Simulation summary

[LDA on PBEsol geometries] TiAl (P4/mmm), randomly placed interstitial O atoms, 11.8 per 100 lattice sites: density of states at the Fermi level = 0.72 states/(eV atom)
[ωB97M-V//r2SCAN+rVV10] otherwise unpassivated AlN(10-10) surface, reaction In(CH3)3(g) + NH2* → NH(In(CH3)2)* + CH4(g) (exchange with a surface group; the two bonds swap partners) at a surface Al atom, a neighbouring N bears H, 1.23 nm² cell (remark: not checked against measurements; the reference surface relaxed to a lower form; the surface rearranged as it relaxed): precursor-state adsorption energy before reaction (negative = bound) = -2.48 eV